compound; symmetry; system; theory; remark; result
rhombohedral vanadium molybdenum antimonide (V3Mo3Sb2); R32; W dopant on a Mo site, site fraction 1/12; DFT-r2SCAN; -; "lattice constant a 7.067 Å; lattice constant c 8.635 Å; mean distance from the doped site to its 14 nearest neighbours 2.901 Å; change in volume per atom 0.047 %"
monoclinic Li2AlBSe4; C2; -; DFT-r2SCAN; -; volume 21 Å³/atom
MgZnO2; Pmmn; (100) surface, 7.5 Å film; DFT (LDA); doubtful: it includes the strain energy of another functional's geometry; surface energy 2.5 J/m2
triclinic nickel tin arsenide (Ni8SnAs2); P-1; (100) facet, 12.3-Å-thick slab; DFT-HSE06; doubtful: it includes the strain energy of another functional's geometry; surface energy 1.5 J/m2
LaFeCN; P4/nmm; Mn substituting for Fe, 1 in 8; r2SCAN-L; -; "density of states within about 0.4 eV of the Fermi level 0.391 states/eV per atom; spin polarisation near the Fermi level -15.55 %; net spin moment of the cell 10.57 μB; largest spin moment on one atom 1.919 μB"
monoclinic Ga2Si2O7; C2/m; -; MACE-MPA-0 (machine-learned potential); -; formation energy -2.5 eV/atom
monoclinic iron manganese sulfide (FeMn2S4); Cm; neutral Fe antisite on the Mn site (4-fold site), simulation box of 28 atoms; DFT-HSE06; -; "density of states within about 0.4 eV of the Fermi level 0.149 states/eV per atom; spin polarisation near the Fermi level -17.06 %; net spin moment of the cell 1.133 μB; largest spin moment on one atom 4.124 μB"
orthorhombic zinc vanadium oxide (ZnVO3); Pnma; (100) facet, 10.2-Å-thick slab; DFT-PBEsol; -; surface energy 0.8 J/m2
triclinic lanthanum copper tungsten oxide (LaCuW2O8); P-1; F dopant on an O site (site 7 of 8), site fraction 1/16; DFT-PBEsol; -; "net spin moment of the cell 1 μB; largest spin moment on one atom 0.235 μB"
Ir4Ni5; I4/mmm; -; DFT-r2SCAN; -; density of states within about 0.2 eV of the Fermi level 1.456 states/eV per atom
magnesium lanthanum palladium germanide (MgLaPd2Ge2); -; film with its surfaces parallel to the (10-10) planes, thickness ≈ 8 Å, indices referred to the ordered cell, Ag substituted for the outermost Pd; TM; -; work function 4.4 eV
monoclinic strontium sulfide (SrS2); C2/c; (010) facet, 11.2-Å-thick slab; DFT (LDA); -; electron affinity 3.2 eV